face-centered cubic Ta by LDA → density of states within about 0.2 eV of the Fermi energy 1.257 states/eV per atom, average electron speed at the Fermi level 5.528 10⁵ m/s
Fe2CoPtB4 (Pm) by MACE-MPA-0 (machine-learned potential) → atomic volume 9 A^3/atom
WS2 (P63/mmc), +2% uniaxial strain along [11-20], other dimensions held by PBE+D3(BJ) → softest optical mode frequency at q = 0 (negative if unstable) 27.41 cm^-1
SbSe (P6$_{3}$/mmc) by PBEsol → E$_{f}$ 0.0 eV per atom
Cd$_{5}$ZnS$_{5}$Se (P3m1) by PET-OMAD-S (machine-learned potential) → atomic volume 24 A^3/atom
Ca$_{2}$Cl$_{3}$Br (P3m1) by r2SCAN+D3(BJ) → calculated VBM–CBM gap 5.5 eV
Ga$_{2}$PN (P-4m2), under 2 GPa pressure by PET-MAD-S 1.6 (machine-learned potential) → softest optical mode frequency at q = 0 (negative if unstable) 138.1 cm^-1
Cs$_{2}$AgSbBr$_{6}$ (Fm-3m), keeping the Cs$_{2}$AgSbI$_{6}$ lattice by r2SCAN → mean nearest-neighbor separation 3.186 Å, mean distance d$_{avg}$ of the 2 nearest atoms from the Br site 3.008 Å